rhombohedral Co₆Cu [#166], +2% (0001) biaxial strain; CHGNet 0.3.0 (machine-learned potential); energy relative to the unstrained cell: 6.510 meV/atom; mean in-plane stress, positive in tension: 4.935 GPa
hexagonal-diamond Ge [#194], under uniaxial strain of +2% in the [112̄0] direction; rev-vdW-DF2; energy relative to the unstrained cell: 3.003 meV/atom; uniaxial stress, positive in tension: 2.043 GPa